DFT results

ScTaAl4 (space group F-43m), neutral Sc vacancy, 24-atom cell | DFT-LDA | density of states N(E) averaged over approximately E_F ± 0.4 eV: 0.443 states/eV per atom